| crystal | space group | theory | ΔHf [eV atom⁻¹] |
|---|---|---|---|
| chalcopyrite Ga₀.₅Al₀.₅As | - | r²SCAN+rVV10 | -0.52 |
| SiSe | Pnma | r²SCAN+rVV10 | -0.15 |
| Ni₂LuB₂C | I4/mmm | DFT (r2SCAN) | -0.55 |
| Mg₃Lu₄O₉ | R32 | DFT (r2SCAN) | -3.29 |
| Hf₃Sc₂N₄ | P-3m1 | DFT (r2SCAN) | -1.90 |
| orthorhombic ZnGeN2 | Pna21 | DFT (r2SCAN) | -0.34 |
| ordered Zr₀.₆₂₅Ti₀.₃₇₅N | R-3m | DFT (r2SCAN) | -1.89 |
| Cu₂YSi₂ | I4/mmm | DFT (r2SCAN) | -0.63 |
| NbZrTe₄ | C2/m | r²SCAN+rVV10 | -0.75 |
| AlTaO4 | Pbcn | DFT (r2SCAN) | -3.21 |
| WCaN₃ | C2/m | DFT (r2SCAN) | -0.80 |